Simulation summary

At the r²SCAN+rVV10 level, indium trichloride (C2/m) (at T = 600 K) shows a phononic part of the thermal conductivity of 1.1 W/(m·K), a κ_L (isotopically pure) of 1.1 W/(m·K), a κ_ph with boundary scattering for 100 nm grains of 0.96 W/(m·K), a lattice thermal diffusivity of 0.73 mm²/s, a volumetric specific heat at constant volume of 1.55 MJ/(m³ K) and a heat-capacity-weighted anharmonic linewidth-to-frequency ratio in percent of 6.4.